- zinc-blende GeSi, point defect Fe_Ge, ordered model, charge -1, 1 unpaired electron: DFT-r2SCAN (remark: rough, as its electronic state depends on the k-points) displacement of Fe from the lattice site 0.07 Å